## m-zirconia, substitutional Ge on the Zr site (Ge_Zr), charge state 0
r2SCAN meta-GGA results
remark: such values missed their lab check, which had only other elements
Zr 3d initial-state CLS (binding-energy scale, perfect-crystal reference) of one atom at a distance of 3.2 Å from the defect centre: -0.06 eV
Zr 3d initial-state CLS (binding-energy scale, perfect-crystal reference) of one atom at a distance of 3.3 Å from the defect centre: 0.06 eV
Zr 3d initial-state CLS (binding-energy scale, perfect-crystal reference) of one atom at a distance of 3.4 Å from the defect centre: 0.00 eV
Zr 3d initial-state CLS (binding-energy scale, perfect-crystal reference) of one atom at a distance of 3.5 Å from the defect centre: 0.01 eV
initial-state Zr 3d core-level binding-energy shift relative to the perfect crystal (single atom 3.6 Å from the defect center, lower value of the 2 inequivalent sites at that distance): -0.21 eV
initial-state ΔEB(Zr 3d) w.r.t. perfect crystal (one atom at r = 3.6 Å from defect center, higher-valued of 2 site types at this r): -0.12 eV